First-principles data

Crystal	Case	Method	Remark	Result
clean W(100) surface	one impact of a neutral 25 eV He atom, incidence: normal, impact parameters: 1.18 Å (first-layer W) and 1.37 Å (W, 1.5 Å deep), slab temperature: 0 K, depth origin: topmost host atom, positive downward	r2SCAN molecular dynamics	one trajectory, not a mean	ΔPE at 12.3 fs 6.19 eV; ΔPE at 14.5 fs 9.11 eV; ΔPE at 24.7 fs 8.21 eV; ΔPE at 31.7 fs 20.10 eV; ΔPE at 33.1 fs 11.81 eV; ΔPE at 45.1 fs 2.61 eV
amorphous SiO2 with 4.1×10¹⁴ OH/cm²	reaction O-H* + Hf(MeCp)2Me(OMe) → O-Hf(MeCp)2Me* + MeOH (Hf(MeCp)2Me(OMe) = methoxo(methyl)bis(methylcyclopentadienyl)hafnium) at a full inhibitor layer of (dimethylamino)trimethylsilane (bound by SiMe3(NMe2) + H* → SiC3H9* + C2H7N; 2.8 per nm²), in-plane cell area 1.45 nm², pressure of the gas 10 Pa	transition-state theory on optB88-vdW//r2SCAN+rVV10	not checked against measurements; a higher saddle may lie on the way; a spectator ligand has slipped on or left its metal; one patch of a glass that a learned potential made; the slab has a lower form; with estimated vibrations	log10(r_net / s⁻¹) per site at 150 °C, competing reactions neglected -31.8; log10(r_net / s⁻¹) per site at 250 °C, competing reactions neglected -26.6; log10(r_net / s⁻¹) per site at 350 °C, competing reactions neglected -23.1
SiO2 on GaN(1-100)	Ga atom (bonded to 4 N at 1.94 to 1.96 Å; 6.3 Å into the GaN from the interface) in a stack	HSE06 ΔSCF	atoms' shifts narrowly missed their lab check; one small model of the interface	ΔE_B(Ga 2p) referenced to the average line position inside the GaN 0.00 eV
AlN in the amorphous state	one H2 molecule, lowest-energy site in one cell, centered 2.25 Å from the nearest atom of the pristine glass, shortest contact H–N 2.01 Å	r2SCAN+rVV10	not checked against measurements; a learned potential made the glass; for the intact gas, which may also react with the glass	E(host + dissolved gas) − E(host) − E(free gas) 0.58 eV; ZPE term in the dissolution energy 0.17 eV